1. the transition state of the gas-phase abstraction Nb(N(CH3)2)5 + CH3 → Nb(CH3NCH2)(N(CH3)2)4 + CH4, doublet path: ωB97X-D3(BJ) breaking C–H bond length 1.26 Å, Mayer bond order of the scissile carbon–hydrogen bond 0.62, interatomic distance R(C-H) of the incipient bond 1.49 Å, Mayer bond order of the developing carbon–hydrogen bond 0.41
2. reactant-side complex on the gas-phase abstraction pathway from Ga(C2H5)3 + Cl to Ga(CH3CH)(C2H5)2 + HCl, spin multiplicity 2: ωB97X-D3(BJ) C–H distance (bond broken in the reaction) 1.10 Å, Mayer bond index of the C-H bond that the reaction cleaves 0.94, Cl-H bond distance (bond that forms during the reaction) 3.16 Å, Mayer bond order of the Cl–H bond formed in the reaction 0.00
3. the gas-phase abstraction Ni(tmeda)Cl2 + Cl → Ni(CH3N(CH3)CH2CHN(CH3)CH3)Cl2 + HCl, tmeda: tetramethylethylenediamine: ωB97X-D3(BJ) r(C–H) of the reacting bond in the first reactant 1.11 Å, MBO of the reacting C–H bond in reactant 1 0.93, atomic charge of Ni in the first reactant from Hirshfeld population analysis 0.28 e, q(C) at the reaction center of reactant 1 (Hirshfeld) -0.02 e
4. reactant complex of the gas-phase abstraction Ru(cod)(CO)3 + OH → Ru(cyclo[CH2CH2CHCHCH2CHCHCH])(CO)3 + H2O, doublet; cod: 1,5-cyclooctadiene: ωB97X-D3(BJ) C–H distance (bond broken in the reaction) 1.10 Å, Mayer bond index of the C-H bond that the reaction cleaves 0.92, O-H bond distance (bond that forms during the reaction) 2.22 Å, Mayer bond order of the O–H bond formed in the reaction 0.00